Computed values

Crystal & Symmetry & System & Theory & Remark & Result \\
\hline
AlMgSi & Pnma & averaged over orientations, single crystal with fully diffuse surfaces & RPBE + a Boltzmann size-effect model & not checked against measurements; its bulk resistivity comes from a calculation that missed its lab check & thin-film resistivity at 295 K (5 nm thick) 36.2 μΩ cm; thin-film resistivity at 295 K (10 nm thick) 27.0 μΩ cm; thin-film resistivity at 295 K (20 nm thick) 22.0 μΩ cm; thin-film resistivity at 295 K (50 nm thick) 19.0 μΩ cm \\
clean (0001) surface of ruthenium & - & reaction Ta(NMe2)5 → Ta(NMe2)4* + NMe2* (Ta(NMe2)5 = pentakis(dimethylamido)tantalum) at a full inhibitor layer of bis(dimethylamino)dimethylsilane (bound by SiMe2(NMe2)2 → SiC6H17N2* + ½ H2; 1.9 per nm²), 1.57 nm² cell, gas at 10 Pa & transition-state theory on optB88-vdW//r2SCAN+rVV10 & not checked against measurements; a product has no bond to the surface, and might desorb; an unconfirmed saddle; the inhibitors move aside, over an unknown barrier; the product can fall back, so it assumes a further step that takes 1 s; with estimated vibrations & log10 of the net rate per site in s⁻¹, ignoring competing reactions (150 °C) -26.7; log10 of the net rate per site in s⁻¹, ignoring competing reactions (250 °C) -25.0; log10 of the net rate per site in s⁻¹, ignoring competing reactions (350 °C) -24.0 \\